DFT results

cubic HfMnZn4 [F-43m]
functional: r²SCAN
absorption of a small sphere in water (400 to 700 nm): 16 μm²/μm³
absorption of a small sphere in water (700 to 1350 nm): 4.5 μm²/μm³

hexagonal TaCr2B6 [P6/mmm]
functional: r²SCAN
elastic constant (C11): 630 GPa
elastic constant (C12): 98.2 GPa
elastic constant (C13): 93.9 GPa
elastic constant (C33): 451 GPa
elastic constant (C44): 178 GPa

tetragonal Sr2Au3Zn4Sn [P-4m2]
functional: r²SCAN
electrons per atom (filled shells, Au 5d): 9.8
band centre from the Fermi level (filled shells, Au 5d): -4.88 eV
electrons per atom (filled shells, Zn 3d): 10
band centre from the Fermi level (filled shells, Zn 3d): -7.57 eV
electrons per atom (filled shells, Sn 5s): 1.7
band centre from the Fermi level (filled shells, Sn 5s): -7.47 eV

FeRh3Zn2 [P4/mmm]
functional: r²SCAN
calculated band gap: 0.0 eV

orthorhombic PdAgZn4 [Cmmm]
functional: r²SCAN
field gradient Vzz (Pd): -1.41 ×10²¹ V/m²
field gradient's asymmetry (Pd): 0.14
quadrupole coupling size (Pd): 22.5 MHz
highest NQR line (Pd): 6.71 MHz
field gradient Vzz (Ag): -0.69 ×10²¹ V/m²
field gradient's asymmetry (Ag): 0.24

BaSrDyNbO6 [P-1]
functional: r²SCAN
nearest neighbours (Nb–O): 1.99 Å
nearest neighbours (Dy–O): 2.23 Å
nearest neighbours (Sr–O): 2.58 Å
nearest neighbours (Ba–O): 2.74 Å

hexagonal Mg3Ag3AuZn2 [P-62m]
functional: r²SCAN
states at the Fermi level: 0.25 per eV per atom

orthorhombic BaCuInS3 [Cmcm]
functional: r²SCAN
elastic constant (C44): 16.5 GPa
elastic constant (C55): 23.0 GPa
elastic constant (C66): 30.6 GPa

monoclinic Ca3MoO6 [P2_1/c]
functional: GW (G₀W₀@r2SCAN)
calculated band gap: 4.3 eV

Tl3Pb2US6 [C2/m]
functional: r2SCAN+rVV10
energy above hull: 0.0 meV/atom
cohesive energy: 4.06 eV/atom
density: 7.41 g/cm³
formation energy with spin-orbit coupling: -0.840 eV/atom

Na2HoWO4(PO4) [Ibca]
functional: r²SCAN
electrons per atom (filled shells, Ho 5d): 1.2
band centre from the valence band top (filled shells, Ho 5d): -2.95 eV
electrons per atom (filled shells, W 5d): 3.2
band centre from the valence band top (filled shells, W 5d): -3.16 eV
electrons per atom (filled shells, P 3p): 1.0
band centre from the valence band top (filled shells, P 3p): -4.65 eV

NbNi2Ru [P4/mmm]
functional: r²SCAN
mean Bader basin volume (Nb): 12.1 Å³
mean Bader basin volume (Ni): 11.9 Å³
mean Bader basin volume (Ru): 15.7 Å³